Computed values

[r2SCAN] LiCuMgS2 [Pccm, No. 49]: mean Bader basin volume (Li) = 3.9 Å³, mean Bader basin volume (Cu) = 18.8 Å³, mean Bader basin volume (Mg) = 6.2 Å³, mean Bader basin volume (S) = 33.7 Å³